Simulation summary

## dissociation of adsorbed RhCl into adsorbed Rh and adsorbed Cl on Al/Rh-terminated RhAl(110)
harmonic transition-state theory on rev-vdW-DF2 results
remark: this method missed its lab check on barriers
log10 of the rate constant of the forward reaction in s⁻¹ at 200 °C: 11.4
log10 of the rate constant of the forward reaction in s⁻¹ at 300 °C: 11.6
log10 of the rate constant of the forward reaction in s⁻¹ at 400 °C: 11.8
log10 of the backward rate constant in site⁻¹ s⁻¹ at 300 °C and unit coverages: 11.0

## the reaction Zn(C2H5)(acac)* → Zn(C2H5)* + acac* on Ni(111), acac: acetylacetonate
harmonic transition-state theory on r2SCAN+rVV10//rev-vdW-DF2 results
remark: the same calculation in rev-vdW-DF2 missed its lab check on barriers; no saddle was found on the path
log10 of the rate constant of the forward reaction in s⁻¹ at 200 °C: 12.8
log10 of the rate constant of the forward reaction in s⁻¹ at 300 °C: 12.9
log10 of the rate constant of the forward reaction in s⁻¹ at 400 °C: 13.0
log10 of the backward rate constant in site⁻¹ s⁻¹ at 300 °C and unit coverages: 11.7
reactive sticking coefficient at 300 °C (log10): 0.0

## surface reaction AlHCl2* → AlCl2* + H* on the Al-terminated γ-TiAl(110) surface
harmonic transition-state theory on optB88-vdW//rev-vdW-DF2 results
remark: the same calculation in rev-vdW-DF2 missed its lab check on barriers
log10 of the rate constant of the forward reaction in s⁻¹ at 200 °C: 11.9
log10 of the rate constant of the forward reaction in s⁻¹ at 300 °C: 12.1
log10 of the rate constant of the forward reaction in s⁻¹ at 400 °C: 12.3
log10 of the backward rate constant in site⁻¹ s⁻¹ at 300 °C and unit coverages: 8.1
reactive sticking coefficient at 300 °C (log10): 0.0

## the reaction SiHCl2* → SiHCl* + Cl* on Ir(111)
harmonic transition-state theory on rev-vdW-DF2 results
remark: this method missed its lab check on barriers
log10 of the rate constant of the forward reaction in s⁻¹ at 200 °C: 9.4
log10 of the rate constant of the forward reaction in s⁻¹ at 300 °C: 9.9
log10 of the rate constant of the forward reaction in s⁻¹ at 400 °C: 10.3
log10 of the backward rate constant in site⁻¹ s⁻¹ at 300 °C and unit coverages: 6.2

## the reaction CH2C(O)CHCC* → CH2CCHCC* + O* on Sc/Si-terminated ScSi(010) (axes c < a < b)
harmonic transition-state theory on optB88-vdW//rev-vdW-DF2 results
remark: the same calculation in rev-vdW-DF2 missed its lab check on barriers
log10 of the rate constant of the forward reaction in s⁻¹ at 200 °C: -0.9
log10 of the rate constant of the forward reaction in s⁻¹ at 300 °C: 1.6
log10 of the rate constant of the forward reaction in s⁻¹ at 400 °C: 3.3

## the reaction Mo((CH3)3CN)2(N(CH3)2)2* → Mo(CH3C(CH2)(CH3)N)((CH3)3CN)(N(CH3)2)2* + H* on Si-terminated tetragonal MoSi2(112)
harmonic transition-state theory on RPBE//rev-vdW-DF2 results
log10 of the rate constant of the forward reaction in s⁻¹ at 200 °C: -5.0
log10 of the rate constant of the forward reaction in s⁻¹ at 300 °C: -1.9
log10 of the rate constant of the forward reaction in s⁻¹ at 400 °C: 0.2
log10 of the backward rate constant in site⁻¹ s⁻¹ at 300 °C and unit coverages: -7.2
reactive sticking coefficient at 300 °C (log10): -25.4

## dissociation step *Al(CH3)3 → *Al(CH3)2 + *CH3 on the (321) facet of Mo
harmonic transition-state theory on optB88-vdW//rev-vdW-DF2 results
remark: the same calculation in rev-vdW-DF2 missed its lab check on barriers; no saddle was found on the path
log10 of the rate constant of the forward reaction in s⁻¹ at 200 °C: 12.4
log10 of the rate constant of the forward reaction in s⁻¹ at 300 °C: 12.6
log10 of the rate constant of the forward reaction in s⁻¹ at 400 °C: 12.6
log10 of the backward rate constant in site⁻¹ s⁻¹ at 300 °C and unit coverages: 5.6
reactive sticking coefficient at 300 °C (log10): 0.0

## reaction SiOCH(CH2N(CH3)2)(CH3)* → dmap* + Si* on Cu(111), dmap: 1-dimethylamino-2-propoxide
harmonic transition-state theory on optB88-vdW//rev-vdW-DF2 results
remark: the same calculation in rev-vdW-DF2 missed its lab check on barriers
log10 of the rate constant of the forward reaction in s⁻¹ at 200 °C: 0.9
log10 of the rate constant of the forward reaction in s⁻¹ at 300 °C: 3.0
log10 of the rate constant of the forward reaction in s⁻¹ at 400 °C: 4.4
log10 of the backward rate constant in site⁻¹ s⁻¹ at 300 °C and unit coverages: 9.6

## reaction Ru(EtCp)(dmpd)* + O* → Ru(EtCp)* + CH3C(CH2)CHC(CH2)(CH3)O* on Ru(10-15), dmpd: 2,4-dimethylpentadienyl
harmonic transition-state theory on optB88-vdW//rev-vdW-DF2 results
remark: the same calculation in rev-vdW-DF2 missed its lab check on barriers; the saddle is only one stage's, and another may be higher; a lower path, on which other bonds change too, may exist; the barrier may be far too high, as the path may not begin at the reactant's lowest pose; DFT didn't follow the whole path
log10(kf/s⁻¹) at 200 °C, per site at unit coverages: -24.3
log10(kf/s⁻¹) at 300 °C, per site at unit coverages: -17.9
log10(kf/s⁻¹) at 400 °C, per site at unit coverages: -13.4
log10 of the backward rate constant in site⁻¹ s⁻¹ at 300 °C and unit coverages: -20.9

## Al(N(CH3)2)Cl2* → Al(N(CH3)2)Cl* + Cl* on the Al/Sc-terminated Al3Sc(111) surface
harmonic transition-state theory on r2SCAN+rVV10//rev-vdW-DF2 results
remark: the same calculation in rev-vdW-DF2 missed its lab check on barriers
log10 of the rate constant of the forward reaction in s⁻¹ at 200 °C: 9.6
log10 of the rate constant of the forward reaction in s⁻¹ at 300 °C: 10.3
log10 of the rate constant of the forward reaction in s⁻¹ at 400 °C: 10.7
log10 of the backward rate constant in site⁻¹ s⁻¹ at 300 °C and unit coverages: 8.9
reactive sticking coefficient at 300 °C (log10): 0.0

## reaction chain-C6* → 2 CCC* on Ru/Si-terminated CsCl-type RuSi(110), chain-C6: a chain of bare carbon atoms
harmonic transition-state theory on optB88-vdW//rev-vdW-DF2 results
remark: the same calculation in rev-vdW-DF2 missed its lab check on barriers
log10 of the rate constant of the forward reaction in s⁻¹ at 200 °C: -6.5
log10 of the rate constant of the forward reaction in s⁻¹ at 300 °C: -3.2
log10 of the rate constant of the forward reaction in s⁻¹ at 400 °C: -0.8
log10 of the backward rate constant in site⁻¹ s⁻¹ at 300 °C and unit coverages: 5.2

## SiHCl2(ads) → SiCl2(ads) + H(ads) on Si-terminated C54-phase TiSi2(111)
harmonic transition-state theory on optB88-vdW//rev-vdW-DF2 results
remark: the same calculation in rev-vdW-DF2 missed its lab check on barriers
log10 of the rate constant of the forward reaction in s⁻¹ at 200 °C: 9.8
log10 of the rate constant of the forward reaction in s⁻¹ at 300 °C: 10.4
log10 of the rate constant of the forward reaction in s⁻¹ at 400 °C: 10.8
log10 of the backward rate constant in site⁻¹ s⁻¹ at 300 °C and unit coverages: 9.7

## the reaction SiCH3* → CH3* + Si* on Si-terminated CoSi2(111) precovered with 16.1 Si per nm², 1.12 nm² cell
harmonic transition-state theory on r2SCAN+rVV10//rev-vdW-DF2 results
remark: the same calculation in rev-vdW-DF2 missed its lab check on clean surfaces' barriers
log10 of the rate constant of the forward reaction in s⁻¹ at 200 °C: -7.8
log10 of the rate constant of the forward reaction in s⁻¹ at 300 °C: -4.1
log10 of the rate constant of the forward reaction in s⁻¹ at 400 °C: -1.4
log10 of the backward rate constant in site⁻¹ s⁻¹ at 300 °C and unit coverages: -7.1

## SiCl3F* → SiCl2F* + Cl* on Co/Si-terminated CoSi(100)
harmonic transition-state theory on optB88-vdW//rev-vdW-DF2 results
remark: the same calculation in rev-vdW-DF2 missed its lab check on barriers; DFT didn't follow the whole path
log10 of the rate constant of the forward reaction in s⁻¹ at 200 °C: 8.4
log10 of the rate constant of the forward reaction in s⁻¹ at 300 °C: 9.1
log10 of the rate constant of the forward reaction in s⁻¹ at 400 °C: 9.5
log10 of the backward rate constant in site⁻¹ s⁻¹ at 300 °C and unit coverages: -0.6
reactive sticking coefficient at 300 °C (log10): -1.9

## dissociation step *CCHCHCHCCCH2CO → *CH2CCCHCHCHC + *CO on the (211) facet of Rh
harmonic transition-state theory on optB88-vdW//rev-vdW-DF2 results
remark: the same calculation in rev-vdW-DF2 missed its lab check on barriers
log10 of the rate constant of the forward reaction in s⁻¹ at 200 °C: 10.4
log10 of the rate constant of the forward reaction in s⁻¹ at 300 °C: 11.0
log10 of the rate constant of the forward reaction in s⁻¹ at 400 °C: 11.4
log10 of the backward rate constant in site⁻¹ s⁻¹ at 300 °C and unit coverages: 1.4

## the reaction CH2CH* → CH2* + CH* on N/Ti-terminated TiN(100)
harmonic transition-state theory on optB88-vdW//rev-vdW-DF2 results
remark: the same calculation in rev-vdW-DF2 missed its lab check on barriers
log10 of the rate constant of the forward reaction in s⁻¹ at 200 °C: -11.1
log10 of the rate constant of the forward reaction in s⁻¹ at 300 °C: -7.1
log10 of the rate constant of the forward reaction in s⁻¹ at 400 °C: -4.2
log10 of the backward rate constant in site⁻¹ s⁻¹ at 300 °C and unit coverages: 9.4

## reaction MoCpN* → MoN* + (Cp)* on Mo/N-terminated β-Mo2N(001)
harmonic transition-state theory on rev-vdW-DF2 results
remark: this method missed its lab check on barriers; DFT didn't follow the whole path
log10 of the rate constant of the forward reaction in s⁻¹ at 200 °C: 3.0
log10 of the rate constant of the forward reaction in s⁻¹ at 300 °C: 4.6
log10 of the rate constant of the forward reaction in s⁻¹ at 400 °C: 5.8
log10 of the backward rate constant in site⁻¹ s⁻¹ at 300 °C and unit coverages: 10.0

## the reaction SiHCl3* → SiCl3* + H* on Si-terminated NbSi2(10-12)
harmonic transition-state theory on rev-vdW-DF2 results
remark: this method missed its lab check on barriers; the saddle is mainly another motion than the bond's breaking
log10 of the rate constant of the forward reaction in s⁻¹ at 200 °C: 10.8
log10 of the rate constant of the forward reaction in s⁻¹ at 300 °C: 11.0
log10 of the rate constant of the forward reaction in s⁻¹ at 400 °C: 11.1
log10 of the backward rate constant in site⁻¹ s⁻¹ at 300 °C and unit coverages: 3.0
reactive sticking coefficient at 300 °C (log10): -1.9

## dissociation Al(C2H5)(acac)* → Al(C2H5)* + acac* on the Al/Ir-terminated IrAl(110) surface, acac: acetylacetonate
harmonic transition-state theory on optB88-vdW//rev-vdW-DF2 results
remark: the same calculation in rev-vdW-DF2 missed its lab check on barriers; the saddle has no imaginary mode on a rigid slab; the surface itself rearranges; a much lower path may exist
log10 of the rate constant of the forward reaction in s⁻¹ at 200 °C: -0.2
log10 of the rate constant of the forward reaction in s⁻¹ at 300 °C: 2.2
log10 of the rate constant of the forward reaction in s⁻¹ at 400 °C: 3.9
log10 of the backward rate constant in site⁻¹ s⁻¹ at 300 °C and unit coverages: 9.2

## the reaction CHNH2* → CHNH* + H* on Al-terminated Al3Ta(110)
harmonic transition-state theory on rev-vdW-DF2 results
remark: this method missed its lab check on barriers
log10 of the rate constant of the forward reaction in s⁻¹ at 200 °C: 0.7
log10 of the rate constant of the forward reaction in s⁻¹ at 300 °C: 2.9
log10 of the rate constant of the forward reaction in s⁻¹ at 400 °C: 4.5
log10 of the backward rate constant in site⁻¹ s⁻¹ at 300 °C and unit coverages: 2.8

## the reaction SiBr2I* → SiBrI* + Br* on Si-terminated TaSi2(10-12)
harmonic transition-state theory on r2SCAN+rVV10//rev-vdW-DF2 results
remark: the same calculation in rev-vdW-DF2 missed its lab check on barriers
log10 of the rate constant of the forward reaction in s⁻¹ at 200 °C: 9.9
log10 of the rate constant of the forward reaction in s⁻¹ at 300 °C: 10.4
log10 of the rate constant of the forward reaction in s⁻¹ at 400 °C: 10.8
log10 of the backward rate constant in site⁻¹ s⁻¹ at 300 °C and unit coverages: 7.1

## AlFI* → AlF* + I* on Al/Ni-terminated NiAl(110)
harmonic transition-state theory on rev-vdW-DF2 results
remark: this method missed its lab check on barriers
log10 of the rate constant of the forward reaction in s⁻¹ at 200 °C: 11.2
log10 of the rate constant of the forward reaction in s⁻¹ at 300 °C: 11.5
log10 of the rate constant of the forward reaction in s⁻¹ at 400 °C: 11.7
log10 of the backward rate constant in site⁻¹ s⁻¹ at 300 °C and unit coverages: 10.4

## reaction Ni(dmap)2* → Ni(dmap)* + dmap* on Ni-terminated δ-Ni2Si(100) (axes b < a < c), dmap: 1-dimethylamino-2-propoxide
harmonic transition-state theory on optB88-vdW//rev-vdW-DF2 results
remark: the same calculation in rev-vdW-DF2 missed its lab check on barriers; DFT didn't follow the whole path
log10 of the rate constant of the forward reaction in s⁻¹ at 200 °C: 8.4
log10 of the rate constant of the forward reaction in s⁻¹ at 300 °C: 9.3
log10 of the rate constant of the forward reaction in s⁻¹ at 400 °C: 10.0
log10 of the backward rate constant in site⁻¹ s⁻¹ at 300 °C and unit coverages: -5.8
reactive sticking coefficient at 300 °C (log10): 0.0

## *W(C2H5)F3 → *W(C2H5)F2 + *F over W(110)
harmonic transition-state theory on rev-vdW-DF2 results
remark: this method missed its lab check on barriers
log10 of the rate constant of the forward reaction in s⁻¹ at 200 °C: 5.6
log10 of the rate constant of the forward reaction in s⁻¹ at 300 °C: 6.9
log10 of the rate constant of the forward reaction in s⁻¹ at 400 °C: 7.9
log10 of the backward rate constant in site⁻¹ s⁻¹ at 300 °C and unit coverages: 4.9